DFT results

[r2SCAN] orthorhombic ordered Mo0.5W0.5PtPd (Pmm2, no. 25), 2 + 2 superlattice: volume = 15.0 Å³/atom
[r²SCAN+rVV10] orthorhombic YPtGe2 (Cmcm, no. 63): calculated bandgap = 0.00 eV
[PET-OMat-S (machine-learned potential)] tetragonal Ag2ZnGeTe4 (I-4, no. 82): bulk modulus = 40 GPa
[r2SCAN] BaSrCaMg (P4mm), 1 + 1 superlattice: volume = 45.7 Å³/atom
[r2SCAN] tetragonal ordered MgAgAs0.5P0.5 (P4mm, no. 99), 1 + 1 superlattice: theoretical density = 5.595 g/cm3, nearest-neighbor distance averaged over all atoms = 2.647 Å, cell length a = 4.006 Å, length of lattice vector c = 6.848 Å, mean P–neighbor distance (9 nearest neighbors) = 2.767 Å, mean As–neighbor distance (9 nearest neighbors) = 2.816 Å
[RPA@PBEsol] tetragonal FeIr2Co (P4/mmm, no. 123) (remark: doubtful: it includes the strain energy of another functional's geometry): enthalpy of formation = 0.01 eV/atom
[HSE06+D3] SnSeS (P3m1), 4 + 4 superlattice: volume = 25.1 Å³/atom
[r2SCAN] Sr4Hg3Ga (Pmm2): volume = 32.7 Å³/atom
[PBEsol] trigonal HfSnTe4 (P3m1, no. 156), 1 + 1 superlattice: calculated bandgap = 0.00 eV
[SCAN] tetragonal RuO2 (P42/mnm, no. 136): enthalpy of formation = -1.24 eV/atom; vs experiment: formation enthalpy -305 kJ/mol, or -1.054 eV/atom (tetragonal, 298 K)
[HSE06+D3] NiO2, isolated sheet, two layers, turned 180°, O over Ni: electron affinity = 6.79 eV
[vdW-DF3-opt1] Zr4TaWAu2 (P4/mmm), 1 + 1 superlattice: D(E) averaged from about 0.4 eV below to about 0.4 eV above E_F = 0.923 states/eV per atom
[PET-OMat-S (machine-learned potential)] orthorhombic Hf4In (Immm, no. 71): Hill shear modulus = 47.54 GPa, polycrystalline Young's modulus (Hill) = 123.0 GPa, highest zone-center phonon frequency of the computed cell = 140.3 cm^-1, Hill-averaged Poisson ratio = 0.294, v_L (polycrystal) = 3.633 km/s, polycrystalline transverse sound velocity = 1.963 km/s
[r2SCAN] tetragonal TiSeS (P-4m2, no. 115), 2 + 2 superlattice: theoretical density = 4.165 g/cm3, nearest-neighbor distance averaged over all atoms = 2.448 Å, cell length a = 7.105 Å, length of lattice vector c = 10.04 Å, mean S–neighbor distance (3 nearest neighbors) = 2.434 Å, mean Se–neighbor distance (3 nearest neighbors) = 2.556 Å
[HSE06] BeAlGaTe4 (P1), 2 + 2 superlattice: mean Ga–neighbor distance (4 nearest neighbors) = 2.640 Å
[r²SCAN-L] Mn2CoNi (Cmmm): D(E) averaged from about 0.4 eV below to about 0.4 eV above E_F = 1.216 states/eV per atom, electron spin polarization in an energy window around E_F = 35.04 %, maximum local spin moment = 1.431 Bohr magnetons